First-principles data

Crystal & Symmetry & Method & Result \\
\hline
TiMo$_2$CoP$_4$ & P$\bar{3}$m1, trigonal & r2SCAN meta-GGA & Im ε$_{inter}$ at ħω = 3 eV 14; Im ε$_{inter}$ at ħω = 5 eV 11 \\
C3H6AuIN2S & P21/c & HSE06 hybrid DFT & calculated min. direct gap 3.62 eV; calculated band gap including spin-orbit coupling 3.39 eV; calculated direct gap E$_g$,dir with spin-orbit coupling included 3.42 eV \\
B$_3$N$_3$H$_3$F$_3$ & R$\bar{3}$c, rhombohedral & r²SCAN+rVV10 shifted to the HSE06 gap & index of refraction at 589 nm for light polarized perpendicular to the c-axis 1.57; n$_c$(589 nm) 1.45 \\
SrRh$_2$Al$_8$ & Pbam, orthorhombic & r2SCAN meta-GGA & volume per atom 17.6 Å³/atom \\
NaYbCl4 & P2/c & r²SCAN+rVV10 & effective mass of holes in a direction inclined at 20° to [10$\bar{1}$] 5.4 m_0; hole mass along the b-axis 13 m_0; effective mass of holes in a direction inclined at 15° to [101] 22 m_0 \\
Cs$_2$V$_4$O$_9$ & P4$_2$/m, tetragonal & r²SCAN+U & shear modulus G 19.7 GPa; elastic modulus 51.1 GPa; Poisson's ratio 0.30; D$_{calc}$ 4.06 g/cm3; bulk modulus (K) 41.3 GPa; universal elastic anisotropy (A$_U$) 1.3 \\
YPd3Cu2 & P6/mmm & r2SCAN meta-GGA & small-sphere absorption in water over the 400–700 nm range 16 μm²/μm³; small-sphere absorption in water over the 700–1350 nm range 4.4 μm²/μm³ \\
LaYCo & P2$_1$/m, monoclinic & r2SCAN meta-GGA & total magnetic moment per atom 0.00 Bohr magnetons per atom \\
Co$_5$Ga$_2$As & Pbam, orthorhombic & r2SCAN meta-GGA & Bader volume averaged over Co sites 11.2 Å3; Bader volume averaged over Ga sites 11.5 Å3; Bader volume averaged over As sites 13.9 Å3 \\
Pu$_3$NaCs$_2$O$_{12}$ & R$\bar{3}$m, No. 166 & r2SCAN meta-GGA & magnetic polarization J 0.036 T \\
Cs$_2$CaBr$_3$Cl & Immm, orthorhombic & r²SCAN+rVV10 shifted to the HSE06 gap & RI at 589 nm (along a) 1.69; refractive index n along [010] at λ = 589 nm 1.70; n$_c$(589 nm) 1.71 \\
AgSc5Te8 & F-43m & r²SCAN+rVV10 & bulk elastic modulus 52 GPa \\
Na2AgP4O12 & C2/c & r2SCAN meta-GGA & energy above the convex hull 0.0 meV/atom; atomisation energy per atom 4.90 eV atom⁻¹; D$_{calc}$ 3.00 g/cm3 \\
K$_2$Bi$_2$O$_5$ & P1, triclinic & HSE06 hybrid DFT & calculated min. direct gap 3.55 eV; calculated band gap including spin-orbit coupling 3.24 eV; calculated direct gap E$_g$,dir with spin-orbit coupling included 3.47 eV \\
C$_{12}$H$_{12}$CdN$_{10}$O$_2$ & P2$_1$/c, monoclinic & r²SCAN+rVV10 shifted to the HSE06 gap & refractive index n along [010] at λ = 589 nm 1.77; n(589 nm) nearly ⊥ ab 1.85; refractive index n at 8° from [100] (λ = 589 nm) 2.02 \\
Zr$_4$Cu$_3$Zn & P4/mmm, tetragonal & r2SCAN meta-GGA & ρλ along the worst axis 19.6 ×10⁻¹⁶ Ω m²; charge-current spin polarization P$_j$ -42 % \\